{"formula": "TaNb2Si3Ge3", "sg": "C2, #5", "xc": "r2SCAN+SOC", "atomic volume [Å³/atom]": 15}
{"formula": "NaAlS2", "sg": "R-3m, #166", "xc": "PBEsol+U", "remark": "doubtful", "hole effective mass (harmonic mean over directions) [m_0]": 0.741}
{"formula": "CuBeSe2", "sg": "I-42d, #122", "case": "under uniaxial strain of -1% in the [110] direction", "xc": "r²SCAN", "computed bandgap [eV]": 0.0}
{"formula": "La2PAs", "sg": "P4/mmm", "xc": "BEEF-vdW", "remark": "doubtful: it includes the strain energy of another functional's geometry", "E − E(R-3m ordering) [meV per atom]": 6.341}